First-principles data

4H-SiC (No. 186), substitutional Ti on the Si site neighboring the F interstitial, 4H polytype, charge 0, spin 1/2, on the quasi-cubic site of Si, about Cs symmetry, nucleus: Si with 4 C at 1.81 to 1.96 Å and 1 Ti at 2.58 Å, 2.58 Å from the atom with the most spin | HSE06 (remark: this charge is never the stable one; rough, as it's sensitive to the k-mesh; the isotropic part lacks core polarization) | isotropic ²⁹Si hyperfine coupling a -1.30 MHz | axial ²⁹Si hyperfine coupling b (A∥ = a + 2b) -0.91 MHz